Calculated properties

formula	space group	theory	interstitial electron count per f.u.
Ga2RuY8	No. 12	r2SCAN	0.17
SrMg7Ag5	Imm2	r2SCAN	0.10
Ti3Zr4	No. 176	r2SCAN	0.03
SrMg22Ga6	Fm-3m	r2SCAN	1.97
Mg5AgAl	C2/c	r2SCAN	0.23
InZr4Sc8	No. 12	r2SCAN	0.07
Au2RbCs4H	No. 12	r2SCAN	0.12
AuPd2Sr5	No. 140	r2SCAN	0.09
CuMg3Y	No. 65	r2SCAN	0.20
ScTi3Cu2	P4mm	r2SCAN	0.30
Ga2CoY8	No. 12	r2SCAN	0.19
AgIrSc4	No. 216	r2SCAN	0.18
Sc3N2	No. 166	r2SCAN	0.25
ScY3	No. 25	r2SCAN	0.17
Sr6Al2Bi	Immm	r2SCAN	0.43
RhZr3	No. 123	r2SCAN	0.11